DFT-PBE run on 4H-silicon carbide, -1.5% biaxial strain in the (0001) plane finished: E_strained − E_unstrained = 8.948 meV atom⁻¹, mean in-plane stress (negative in compression) = -9.288 GPa
GFN1-xTB (tight binding) run on CuAu-type In0.5Ga0.5P, -1% biaxial strain in the (001) plane finished: E_strained − E_unstrained = 1.473 meV atom⁻¹, mean in-plane stress (negative in compression) = -0.991 GPa
PET-OMat-S (machine-learned potential) run on Ag3AuIn4N4I4 in C2, -1.2% uniaxial strain along [010] finished: E_strained − E_unstrained = 0.451 meV atom⁻¹, uniaxial stress σ (positive in tension) = -0.480 GPa
RPBE run on ordered Zr0.5Hf0.5O2 in P-4m2, +2% biaxial strain in the (001) plane finished: E_strained − E_unstrained = 14.07 meV atom⁻¹, mean in-plane stress (negative in compression) = 9.675 GPa
optB88-vdW run on Sn4As3 in R-3m, +1.2% uniaxial strain along [1-100] finished: E_strained − E_unstrained = 0.968 meV atom⁻¹, uniaxial stress σ (positive in tension) = 0.822 GPa
SevenNet-l3i5 (machine-learned potential) run on InAl2N3 in Cm, +3% biaxial strain in the (010) plane, other dimensions held finished: E_strained − E_unstrained = 26.08 meV atom⁻¹, mean in-plane stress (negative in compression) = 10.65 GPa
PET-OMat-S (machine-learned potential) run on Fe5PtNi4 in P4/mmm, +3.6% shear strain between [100] and [001] finished: E_strained − E_unstrained = 6.963 meV atom⁻¹, shear component of the stress tensor = 4.927 GPa
DFT-PBE run on shandite-type Pd3Pb2S2, +2% uniaxial strain along [11-20], other dimensions held finished: E_strained − E_unstrained = 1.891 meV atom⁻¹, uniaxial stress σ (positive in tension) = 1.373 GPa
DFT-PBE run on CsCl-type silver monofluoride, +2% biaxial strain in the (001) plane, other dimensions held finished: E_strained − E_unstrained = 4.417 meV atom⁻¹, mean in-plane stress (negative in compression) = 2.929 GPa
DFT (LDA) run on trigonal tellurium in P3_121, +3% biaxial strain in the (0001) plane finished: E_strained − E_unstrained = 7.038 meV atom⁻¹, mean in-plane stress (negative in compression) = 1.134 GPa
PET-MAD-S 1.6 (machine-learned potential) run on TaSnSe4, sheet, +1% biaxial strain in its plane finished: E_strained − E_unstrained = 2.071 meV atom⁻¹, average in-plane stress σ2D (+ tensile, − compressive) = 0.783 N/m
DFT-PBE run on kesterite Cu2ZnSnSe4 in I-4, -1.5% uniaxial strain along [001] finished: E_strained − E_unstrained = 0.714 meV atom⁻¹, uniaxial stress σ (positive in tension) = -0.603 GPa
DFT-PBEsol run on Fe3PdN in Pm-3m, +3% biaxial strain in the (001) plane, other dimensions held (remark: doubtful) finished: E_strained − E_unstrained = 28.08 meV atom⁻¹
PET-OMat-S (machine-learned potential) run on NiAs-type chromium antimonide, +2.4% biaxial strain in the (10-10) plane finished: E_strained − E_unstrained = 8.753 meV atom⁻¹, mean in-plane stress (negative in compression) = 2.805 GPa
r2SCAN+rVV10 run on MgSO in R3m, +1.6% biaxial strain in the (0001) plane finished: E_strained − E_unstrained = 2.915 meV atom⁻¹, mean in-plane stress (negative in compression) = 2.306 GPa
DFT-PBE run on TaNbO5 in P2_1/m, +1.5% biaxial strain in the (001) plane finished: E_strained − E_unstrained = 8.043 meV atom⁻¹, mean in-plane stress (negative in compression) = 6.394 GPa